ReO3-type tungstic oxide by MS-B86bl (remark: doubtful) -> hole conductivity effective mass (directional harmonic mean) 1.700 m0